DFT results

Within r²SCAN+rVV10, Sn24MgS53 (#8) is found to have an ionisation energy of a free-standing layer of 6.74 eV, a vacuum level difference across the freestanding monolayer of 0.23 eV, a calculated bandgap difference ΔE_g (isolated layer minus bulk crystal) of 0.40 eV, a net magnetic moment per unit area of a freestanding monolayer of 0 μB per nm² and an exfoliation energy of 10.5 meV/Å^2. Within r²SCAN+rVV10, AlGaSbSe (#164) (orbitals: Al Ga Sb Se) is found to have an ionisation energy of a free-standing layer of 4.07 eV, a vacuum level difference across the freestanding monolayer of 0.00 eV, a calculated bandgap difference ΔE_g (isolated layer minus bulk crystal) of 0.00 eV, a net magnetic moment per unit area of a freestanding monolayer of 0 μB per nm² and an exfoliation energy of 15.2 meV/Å^2.